Calculations on the aqueous oxidation of the Ge-Si bond of GeH3-SiH3 (a cluster model of SiGe) by H2O2 with HF (3 further explicit waters, etchant at 1 mol/L, its parts already together, an alternative to the lowest path found, one-step oxidation) with LC-ωPBE-D3(BJ)/SMD//B3LYP-D4 (remark: this method missed its lab check; ωB97M-V's barriers for Ge and SiGe are far above those from measured etch rates) yield a Gibbs energy of activation at 25 °C taken as the largest increase from the reactants or any preceding minimum of 149.1 kJ mol⁻¹.

Calculations on a gain peak (mostly the bend of OH bonded to Mo and Si) in the infrared difference spectrum (after less before, reacting groups only, field normal to the surface, 20 cm-1 line width) of the step Mo(CO)6 → Mo(CO)5* + CO on SiO2(101) (α-cristobalite, 4.9 single silanols/nm²) (simulation cell of 1.6 nm²) with r²SCAN+rVV10 (remark: such values missed their lab check in r2SCAN+rVV10; the product may have lower forms) yield a harmonic normal-mode frequency of 1129 cm-1.

Calculations on the cleavage of the Si–O bond by HF in water for the Si(OH)2F-OSi(OH)3 cluster model of SiO2 (1 M etchant, no further explicit water, associative path) with PBE0-D3(BJ)/SMD//B3LYP-D4 (remark: this method missed its lab check; the change with temperature is unreliable) yield a lg(k/s⁻¹) per bond from Eyring theory at 80 °C and c(etchant) = 1 mol/L of -1.8.

Calculations on phosphorus diffusion along the Σ11 (113)[1-10] symmetric tilt grain boundary in face-centered cubic rhodium with DFT-r2SCAN (remark: this method missed its lab check) yield a migration energy of the substitutional phosphorus–rhodium vacancy complex along [1-10] of 1.07 eV, a migration energy of the substitutional phosphorus–rhodium vacancy complex along [33-2] of 1.30 eV, a P interstitial/interstitialcy migration energy, [1-10] direction of 2.14 eV and a P interstitial/interstitialcy migration energy, [33-2] direction of 2.68 eV.

Calculations on a single Fe adatom on Cu(100) with RPBE (remark: the same calculation in r2SCAN+rVV10 missed its lab check on metal adatoms) yield an atomic adsorption energy with respect to the isolated atom (negative means binding) of -2.491 eV.

With DFT-r2SCAN, we obtain for an O atom (bonded to 3 Ga; 2.89 Å from the defect) (the higher in coupling of 2 such) at interstitial H (charge -1; as a hydroxyl; nearest metals Ga at 2.5 Å, Ga at 2.6 Å, Ga at 2.9 Å, Ga at 3.2 Å and Ga at 3.2 Å) in non-crystalline Ga2O3 (remark: such values missed their lab check; a learned potential made the glass; it may ionize in a larger cell; metals trap two of the electrons) a ¹⁷O C_Q of 5.93 MHz and a quadrupolar asymmetry of 0.24.

With r²SCAN+rVV10, we obtain for a metal-ferroelectric-metal stack of (001)-oriented Pca2_1 Hf0.5Zr0.5O2 and Si-terminated CoSi2(001) at zero bias (monodomain ordered-alloy film 12 cation layers thick, fluorite-type CoSi2 strained into registry with it, atomically sharp interfaces, cubic fluorite taken as zero polarization) (remark: not checked against measurements; the electrode is strained by up to 5.1%) an out-of-plane E-field in the film (negative if depolarizing) of 0.0 MV/cm.

Calculations on gaseous BMeF (name: fluoro(methyl)boron) with G0W0@ωB97X-D3(BJ)//ωB97X-D3(BJ) (remark: not checked against measurements) yield an IE of occupied level 1, numbered from the top with degenerate levels merged of 8.5 eV, an IE of occupied level 2, numbered from the top with degenerate levels merged of 13.7 eV, an IE of occupied level 3, numbered from the top with degenerate levels merged of 14.3 eV, an IE of occupied level 4, numbered from the top with degenerate levels merged of 14.8 eV, an IE of occupied level 5, numbered from the top with degenerate levels merged of 15.1 eV and an IE of occupied level 6, numbered from the top with degenerate levels merged of 16.7 eV.